First-principles data

With r²SCAN+rVV10 on r²SCAN geometries, we obtain for an extra Ru atom in amorphous ZrSiO4 (Fermi level at mid-gap) (remark: not checked against measurements; a learned potential made the glass) a stable charge state q of 1 e.